- C2N2H5Cl in Cmc2_1, ultrathin sheet, number of layers: 1: HISS theoretical lowest direct bandgap 7.304 eV